When MoCl5 adsorbed on a full inhibitor layer of acetic acid (bound by AcOH + OH* → C2H3O2* + H2O; 3.4 per nm²), less one molecule per cell, on non-crystalline SiO$_2$ with 4.1 surface OH groups per square nanometer (surface cell area 1.45 nm²) is calculated with transition-state theory on HSE06-D3(BJ)//r2SCAN+rVV10 (remark: not checked against measurements; one patch of a glass that a learned potential made; the slab has a lower form; with estimated vibrations), the E$_a$(molecular desorption, 400 °C) in the Arrhenius rate law is 1.09 eV, the decadic logarithm of the molecular desorption rate constant in s⁻¹ at 250 °C is 7.2, the decadic logarithm of the molecular desorption rate constant in s⁻¹ at 400 °C is 9.6 and the decadic logarithm of the molecular desorption rate constant in s⁻¹ at 550 °C is 11.1. We ran transition-state theory on optB88-vdW//r2SCAN+rVV10 on tetrakis(tert-butoxo)hafnium adsorbed on a full inhibitor layer of acetylacetone (enol) (bound by Hacac → C5H7O2* + ½ H2; 2.7 per nm²), less one molecule per cell, on bare W(110) (1.48 nm² cell) (remark: not checked against measurements; its electronic state is in doubt; with estimated vibrations) and found that its E$_a$(molecular desorption, 250 °C) in the Arrhenius rate law is 1.19 eV, its decadic logarithm of the molecular desorption rate constant in s⁻¹ at 150 °C is 6.6, its decadic logarithm of the molecular desorption rate constant in s⁻¹ at 250 °C is 9.4 and its decadic logarithm of the molecular desorption rate constant in s⁻¹ at 350 °C is 11.2. We ran transition-state theory on r2SCAN+rVV10 on MoO2Cl2 adsorbed on a full inhibitor layer of bis(dimethylamino)dimethylsilane (bound by SiMe2(NMe2)2 → SiC6H17N2* + ½ H2; 2.0 per nm²) on bare Mo(110) slab (surface cell area 1.54 nm²) (remark: not checked against measurements; the adsorbed precursor is ionized, so this holds only at about one per cell; with estimated vibrations) and found that its E$_a$(molecular desorption, 400 °C) in the Arrhenius rate law is 1.30 eV, its log10 of the prefactor of molecular desorption in s⁻¹ at 400 °C is 16.4, its decadic logarithm of the molecular desorption rate constant in s⁻¹ at 250 °C is 3.8, its decadic logarithm of the molecular desorption rate constant in s⁻¹ at 400 °C is 6.7 and its decadic logarithm of the molecular desorption rate constant in s⁻¹ at 550 °C is 8.4. We ran transition-state theory on r2SCAN+rVV10 on methoxo(methyl)bis(methylcyclopentadienyl)hafnium adsorbed on a full inhibitor layer of acetylacetone (enol) (bound by Hacac → C5H7O2* + ½ H2; 2.7 per nm²), less one molecule per cell, on bare Cu(111) (1.48 nm² cell) (remark: not checked against measurements; with estimated vibrations) and found that its E$_a$(molecular desorption, 250 °C) in the Arrhenius rate law is 1.09 eV, its log10 of the prefactor of molecular desorption in s⁻¹ at 250 °C is 18.8, its decadic logarithm of the molecular desorption rate constant in s⁻¹ at 150 °C is 5.8, its decadic logarithm of the molecular desorption rate constant in s⁻¹ at 250 °C is 8.3 and its decadic logarithm of the molecular desorption rate constant in s⁻¹ at 350 °C is 10.0. When HfCl4 adsorbed on a full inhibitor layer of butanal (bound by butanal → C4H7O* + ½ H2; 3.8 per nm²), less one molecule per cell, on bare Ru(0001) (1.57 nm² cell) is calculated with transition-state theory on r2SCAN+rVV10 (remark: not checked against measurements; the inhibitors move aside, over an unknown barrier; with estimated vibrations), the E$_a$(molecular desorption, 250 °C) in the Arrhenius rate law is 2.52 eV, the log10 of the prefactor of molecular desorption in s⁻¹ at 250 °C is 17.6, the decadic logarithm of the molecular desorption rate constant in s⁻¹ at 150 °C is -12.4, the decadic logarithm of the molecular desorption rate constant in s⁻¹ at 250 °C is -6.7 and the decadic logarithm of the molecular desorption rate constant in s⁻¹ at 350 °C is -2.8. We ran transition-state theory on optB88-vdW//r2SCAN+rVV10 on (1-ethyl-1,4-cyclohexadiene)(ethylbenzene)ruthenium adsorbed on a full inhibitor layer of acetic acid (bound by AcOH → C2H3O2* + ½ H2; 5.6 per nm²), less one molecule per cell, on TiN(100) (clean surface) (surface cell area 1.78 nm²) (remark: not checked against measurements; with estimated vibrations) and found that its E$_a$(molecular desorption, 250 °C) in the Arrhenius rate law is 1.22 eV, its decadic logarithm of the molecular desorption rate constant in s⁻¹ at 150 °C is 4.5, its decadic logarithm of the molecular desorption rate constant in s⁻¹ at 250 °C is 7.3 and its decadic logarithm of the molecular desorption rate constant in s⁻¹ at 350 °C is 9.2. When MoO2Cl2 adsorbed on a full inhibitor layer of butanethiol (bound by BuSH + OH* → C4H9S* + H2O; 2.7 per nm²) on amorphous TiO2 with 4.1 OH per nm² (1.46 nm² cell) is calculated with transition-state theory on rev-vdW-DF2//r2SCAN+rVV10 (remark: not checked against measurements; one patch of a glass that a learned potential made; with estimated vibrations), the E$_a$(molecular desorption, 400 °C) in the Arrhenius rate law is 1.10 eV, the decadic logarithm of the molecular desorption rate constant in s⁻¹ at 250 °C is 7.2, the decadic logarithm of the molecular desorption rate constant in s⁻¹ at 400 °C is 9.6 and the decadic logarithm of the molecular desorption rate constant in s⁻¹ at 550 °C is 11.1. When H2 adsorbed on AlN(0001), with NH2 on three in four of the top Al atoms and NH3 on the rest, carrying the product of Mo(CO)6 → Mo(CO)5* + CO (1.00 nm² cell) is calculated with transition-state theory on ωB97M-V//r2SCAN+rVV10 (remark: not checked against measurements; the polar slab has an unscreened field), the E$_a$(molecular desorption, 250 °C) in the Arrhenius rate law is 0.00 eV, the decadic logarithm of the molecular desorption rate constant in s⁻¹ at 150 °C is 11.8, the decadic logarithm of the molecular desorption rate constant in s⁻¹ at 250 °C is 11.8, the decadic logarithm of the molecular desorption rate constant in s⁻¹ at 350 °C is 11.8 and the decadic logarithm of the molecular desorption rate constant in s⁻¹ at 450 °C is 11.8. When Mo(CO)6 adsorbed on a full inhibitor layer of HCOOH (bound by HCOOH + OH* → CHO2* + H2O; 4.5 per nm²) on non-crystalline Al$_2$O$_3$ with 7.2 surface OH groups per square nanometer (surface cell area 1.11 nm²) is calculated with transition-state theory on r2SCAN+rVV10 (remark: not checked against measurements; one patch of a glass that a learned potential made; the slab has a lower form; with estimated vibrations), the E$_a$(molecular desorption, 250 °C) in the Arrhenius rate law is 0.47 eV, the log10 of the prefactor of molecular desorption in s⁻¹ at 250 °C is 16.4, the decadic logarithm of the molecular desorption rate constant in s⁻¹ at 150 °C is 10.8, the decadic logarithm of the molecular desorption rate constant in s⁻¹ at 250 °C is 11.9 and the decadic logarithm of the molecular desorption rate constant in s⁻¹ at 350 °C is 12.6. We ran transition-state theory on r2SCAN+rVV10 on tetrakis(dimethylamido)hafnium adsorbed on a full inhibitor layer of (dimethylamino)trimethylsilane (bound by SiMe3(NMe2) → SiC3H9* + C2H6N*; 1.3 per nm²), less one molecule per cell, on clean C54-TiSi$_2$(001) surface (surface cell area 1.57 nm²) (remark: not checked against measurements; the inhibitors move aside, over an unknown barrier; the slab has a lower form; with estimated vibrations) and found that its E$_a$(molecular desorption, 250 °C) in the Arrhenius rate law is 2.86 eV, its log10 of the prefactor of molecular desorption in s⁻¹ at 250 °C is 24.1, its decadic logarithm of the molecular desorption rate constant in s⁻¹ at 150 °C is -10.0, its decadic logarithm of the molecular desorption rate constant in s⁻¹ at 250 °C is -3.5 and its decadic logarithm of the molecular desorption rate constant in s⁻¹ at 350 °C is 0.9. We ran transition-state theory on ωB97M-V//r2SCAN+rVV10 on methoxo(methyl)bis(methylcyclopentadienyl)hafnium adsorbed on a full inhibitor layer of butanethiol (bound by BuSH + OH* → C4H9S* + H2O; 3.3 per nm²) on non-crystalline HfO$_2$ with 6.7 surface OH groups per square nanometer (surface cell area 1.19 nm²) (remark: not checked against measurements; one patch of a glass that a learned potential made; with estimated vibrations) and found that its E$_a$(molecular desorption, 250 °C) in the Arrhenius rate law is 1.14 eV, its decadic logarithm of the molecular desorption rate constant in s⁻¹ at 150 °C is 5.2, its decadic logarithm of the molecular desorption rate constant in s⁻¹ at 250 °C is 7.8 and its decadic logarithm of the molecular desorption rate constant in s⁻¹ at 350 °C is 9.6. We ran transition-state theory on HSE06-D3(BJ)//r2SCAN+rVV10 on H2O adsorbed on a full inhibitor layer of HCOOH (bound by HCOOH + NH2* → CHO2* + NH3; 4.3 per nm²) on amorphous Si3N4 with 4.3 NH2 and 4.3 NH per nm² (1.16 nm² cell) (remark: r2SCAN+rVV10 missed its lab check on layers' densities and losses; one patch of a glass that a learned potential made; the slab has a lower form) and found that its E$_a$(molecular desorption, 250 °C) in the Arrhenius rate law is 0.36 eV, its decadic logarithm of the molecular desorption rate constant in s⁻¹ at 150 °C is 11.2, its decadic logarithm of the molecular desorption rate constant in s⁻¹ at 250 °C is 12.1, its decadic logarithm of the molecular desorption rate constant in s⁻¹ at 350 °C is 12.6 and its decadic logarithm of the molecular desorption rate constant in s⁻¹ at 450 °C is 13.0.